Calculated properties

PtPdGeSi (Pmc21) was studied in vdW-DF-cx (remark: doubtful: it includes the strain energy of another functional's geometry), where its formation energy per atom equals -0.47 eV atom⁻¹.
Within PET-OMat-S (machine-learned potential), Ag3TaS2Te2 (Cmm2) is found to have a formation energy per atom of -0.40 eV atom⁻¹.
In$_{2}$GaAlS$_{6}$ (indium gallium aluminum sulfide) (R3, rhombohedral) was studied in DFT-PBE, where its formation energy per atom equals -0.65 eV atom⁻¹.
Within DFT (LDA), a nanosheet of ScSbSeTe$_{2}$ (R3m, rhombohedral) (number of layers: 1) (remark: doubtful: it includes the strain energy of another functional's geometry) is found to have a formation energy per atom of -0.69 eV atom⁻¹.